First-principles data

| Formula | Space group | System | Theory | Remark | Result | experiment |
|---|---|---|---|---|---|---|
| TiWO4 | I-4m2, No. 119 | keeping the NbWO4 lattice | GGA-PBEsol | - | average DOS within approximately ±0.2 eV of the Fermi level 0.370 states/eV per atom | - |
| TiWGe | P-62m, No. 189 | pressurized to 12 GPa | LDA (VWN) | - | average DOS within approximately ±0.2 eV of the Fermi level 0.864 states/eV per atom | - |
| W4MoCAs4 | P3m1, No. 156 | (11-20) plane strained biaxially by -0.75% | r2SCAN meta-GGA | - | average DOS within approximately ±0.2 eV of the Fermi level 0.380 states/eV per atom; elastic strain energy 2.475 meV atom⁻¹; mean in-plane normal stress in the tension-positive convention -3.622 GPa | - |
| GeHgSTe | P4/mmm, No. 123 | - | r2SCAN+SOC | - | average DOS within approximately ±0.2 eV of the Fermi level 0.239 states/eV per atom | - |
| Hf2Ti2MoN5 | I4mm, No. 107 | - | PW91 | - | average DOS within approximately ±0.2 eV of the Fermi level 0.415 states/eV per atom | - |
| Nb2CGe MAX phase | - | - | rVV10 | - | average DOS within approximately ±0.2 eV of the Fermi level 0.364 states/eV per atom | - |
| MoReS2Se2 | P-6m2, No. 187 | (0001) plane strained biaxially by -0.5% | DFT-LDA | - | average DOS within approximately ±0.2 eV of the Fermi level 0.438 states/eV per atom | - |
| body-centered cubic sodium | - | pressurized to 6 GPa | PW91 | - | average DOS within approximately ±0.2 eV of the Fermi level 0.364 states/eV per atom; mean carrier speed at the Fermi energy 11.92 10⁵ m/s; orientationally averaged unscreened plasma frequency 7.188 eV; bulk resistivity × MFP, directional mean 10.97 10⁻¹⁶ Ω m² | Na (bcc, Im-3m) at ambient pressure: plasma energy = 5.71 eV (optical) |
| HfMoCN | P3m1, No. 156 | (0001) plane strained biaxially by +3% | GGA-PBEsol | - | average DOS within approximately ±0.2 eV of the Fermi level 0.490 states/eV per atom; mean carrier speed at the Fermi energy 3.836 10⁵ m/s; elastic strain energy 35.44 meV atom⁻¹; mean in-plane normal stress in the tension-positive convention 16.36 GPa | - |
| Mo2Ti2CN3 | R3m, No. 160 | keeping the Zr2Ti2CN3 lattice | GGA-PBEsol | - | average DOS within approximately ±0.2 eV of the Fermi level 0.498 states/eV per atom | - |
| ordered Ga0.5Al0.5Bi | P3m1, No. 156 | - | r2SCAN meta-GGA | - | average DOS within approximately ±0.2 eV of the Fermi level 0.024 states/eV per atom | - |
| Ba2AuGaO4 | P4/mmm | - | r2SCAN meta-GGA | - | average DOS within approximately ±0.2 eV of the Fermi level 0.143 states/eV per atom | - |
| 1T-palladium ditelluride | - | (0001) plane strained biaxially by +2.4% | RPBE | - | average DOS within approximately ±0.2 eV of the Fermi level 0.499 states/eV per atom; mean carrier speed at the Fermi energy 5.984 10⁵ m/s; elastic strain energy 9.485 meV atom⁻¹; mean in-plane normal stress in the tension-positive convention 2.369 GPa | - |
| HfZr2CN2 | I4mm | +2.4% biaxial strain in the (001) plane | r2SCAN meta-GGA | - | average DOS within approximately ±0.2 eV of the Fermi level 0.272 states/eV per atom | - |
| PbSi4Ge5 | I-4m2, No. 119 | (001) plane strained biaxially by +2% | GGA-PBE | - | average DOS within approximately ±0.2 eV of the Fermi level 0.059 states/eV per atom; elastic strain energy 6.697 meV atom⁻¹; mean in-plane normal stress in the tension-positive convention 2.196 GPa | - |
| SrCuP | P63/mmc, No. 194 | - | r2SCAN meta-GGA | doubtful | average DOS within approximately ±0.2 eV of the Fermi level 0.058 states/eV per atom | - |